First-principles data

r²SCAN predicts that CaMo4Au2 (P4mm) has a net spin moment of 0.00 μB/atom. r2SCAN+rVV10 gives BiMoO<sub>3</sub> (P1) a volume of 15.4 Å3/atom. r²SCAN predicts that the (102) TiMnH surface (Pmma) has a specific surface energy of 1.86 J m-2. r2SCAN+rVV10 gives Cr<sub>3</sub>Mn<sub>2</sub> (I4/mmm) a volume of 13.0 Å3/atom. r2SCAN+rVV10 gives Au<sub>2</sub>MoO<sub>4</sub>(CO<sub>2</sub>) (I4/mcm) a volume of 15.4 Å3/atom. r²SCAN predicts that TlPd2TiO5 (P3m1) has a calculated energy band gap of 0.10 eV. r²SCAN gives CoPd<sub>11</sub>Tl<sub>12</sub> (Fmmm) a theoretical density of 11.86 g cm⁻³, a signed distance to the hull of all other phases (positive above) of 40 meV/atom, a crystal binding energy relative to isolated atoms of 3.30 eV per atom and a Fermi-level density of states of 0.47 per eV per atom. r2SCAN+rVV10 gives In<sub>2</sub>V<sub>2</sub>Te<sub>5</sub> (P3m1) a theoretical density of 6.16 g cm⁻³, a signed distance to the hull of all other phases (positive above) of 42 meV/atom, a crystal binding energy relative to isolated atoms of 3.55 eV per atom and a Fermi-level density of states of 0.13 per eV per atom. r2SCAN+rVV10 predicts that RuNbO<sub>5</sub> (P2<sub>1</sub>/c) has a volume of 11.1 Å3/atom. HSE06 predicts that LiLa<sub>2</sub>V<sub>3</sub>O<sub>6</sub>(CO<sub>3</sub>)<sub>2</sub> (P-1) has a calculated energy band gap of 2.03 eV. r²SCAN gives CaB<sub>2</sub>TeO<sub>6</sub> (P2<sub>1</sub>/c) a volume of 12.3 Å3/atom. PBEsol predicts that the (001) surface of Zr6Co2C5N (Pmmm) has a specific surface energy of 1.96 J m-2. r2SCAN+DMFT at 600 K, paramagnetic gives NiAs-type vanadium monotelluride (double counting: following, kelvin: 600) a largest long-time local moment (z component, paramagnetic DMFT) of 2.90 μ_B. r²SCAN gives Ca<sub>2</sub>WAl (P2/m) a net spin moment of 0.01 μB/atom. r²SCAN predicts that Fe<sub>5</sub>Al (Cmmm) has a net spin moment of 2.09 μB/atom. r²SCAN predicts that Cu<sub>2</sub>Be (Fm-3m) (along: 1 0 0) has an ideal strength in ⟨100⟩ tension of 24.5 GPa and a tensile strain at maximum stress of 28 %. r²SCAN gives CaMg<sub>2</sub>Te<sub>3</sub> (Pnma) a formation energy per atom of -1.28 eV per atom. r²SCAN gives the (001) Pd<sub>2</sub>TiO<sub>6</sub> surface (P2/m) a specific surface energy of 1.07 J m-2. r2SCAN+U gives BaLaV2O6 (I-4m2) a theoretical density of 6.49 g cm⁻³ and a signed distance to the hull of all other phases (positive above) of 44 meV/atom. HSE06 predicts that CuMnTeO<sub>5</sub>F (Pna2<sub>1</sub>) has a net spin moment of 0.00 μB/atom. r2SCAN+rVV10 predicts that NiAuTe (P1) has a volume of 18.6 Å3/atom. r²SCAN gives La2Rh3Bi2 (I213) a formation energy per atom of -0.78 eV per atom. r2SCAN+U predicts that Sr2ZnCoO4 (Cmc21) has a max. atomic moment of 2.41 μ_B, a μ<sub>0M</sub> of 0.00 T and a lowest energy among non-FM spin configurations, referenced to FM of -2 meV per magnetic atom. r2SCAN+rVV10 predicts that ZnGa<sub>2</sub>SiS<sub>6</sub> (C2) has a formation energy per atom of -0.83 eV per atom. r²SCAN gives ZnBe<sub>3</sub>WN<sub>4</sub> (R3m) a theoretical density of 7.27 g cm⁻³ and a crystal binding energy relative to isolated atoms of 5.28 eV per atom. r²SCAN gives Y5N4 (R-3m) a volume of 16.7 Å3/atom. r²SCAN gives BaInAlSi (Pmc2<sub>1</sub>) a formation energy per atom of -0.44 eV per atom. r²SCAN gives Mo<sub>2</sub>FeNi<sub>3</sub>Si<sub>3</sub> (Pnma) a max. atomic moment of 2.80 μ_B, a μ<sub>0M</sub> of 0.32 T, a magnitude of the spin polarization at the Fermi level of 32 % and a lowest energy among non-FM spin configurations, referenced to FM of 4 meV per magnetic atom. r²SCAN predicts that ZnTi2GeS6 (I41/amd) has a net spin moment of 0.00 μB/atom. a test of r2SCAN+U's magnetic order (no splitting calculated) gives manganese tungsten oxide (I41md, tetragonal) (remark: not an altermagnet) a mean AM spin splitting at the HSE06 level of 0.000 eV. r²SCAN predicts that Sc6Ni12Cu6Ga14Ge (Pmm2) has a formation energy per atom of -0.49 eV per atom. r²SCAN gives MgTa<sub>2</sub>N<sub>4</sub> (P2<sub>1</sub>2<sub>1</sub>2<sub>1</sub>) a formation energy per atom of -1.27 eV per atom.